Simulation summary

## N-for-O substitution near the interface of a-SiO2 capping a-InGaZnO4 (model 2), 3.5 Å into the amorphous InGaZnO4 from interface 1
DFT-HSE06 results
remark: one site in one model; a metastable level; the glass itself may hold the carrier; includes a wider rearrangement of the stack; an unsure charge correction; this method missed its lab check
(+3/+1) charge transition level above the VBM of amorphous InGaZnO4: 2.47 eV

## V_Al + H near the interface of a-Al2O3 on a-InGaZnO4, 1.8 Å into the amorphous Al2O3 from interface 1
HISS results
remark: one site in one model; a metastable level in HSE06; the same calculation in HSE06 missed its lab check
(-1/-2) charge transition level above the VBM of amorphous InGaZnO4: 1.40 eV

## extra O atom at an interstitial site near the amorphous HfO2/amorphous InGaZnO4 interface, 6.9 Å into the amorphous InGaZnO4 from interface 2, bonded to 1 In + 1 O + 1 Zn at charge 0, bonded to 1 Ga + 3 Zn at charge -2
TASK results
remark: one site in one model; a metastable level in HSE06; the glass itself may hold the carrier; includes a wider rearrangement of the stack; the defect moves or rebonds away from this site; not converged with the cell's size; its depth differs with its charge; the same calculation in HSE06 missed its lab check
(-1/-2) charge transition level above the VBM of amorphous InGaZnO4: 0.12 eV